Q: What does SCAN+rVV10 give for a (100)-oriented slab of Al7 Ca3 Mg2 (ca. 14 Å thick, in the ordered crystal's own setting, outermost Al sites occupied by Cd) (remark: doubtful: a label or description may not fit the structure that was computed)?
A: The density of electronic states g(E) within roughly 0.2 eV on either side of the Fermi level is 0.449 states/eV per atom.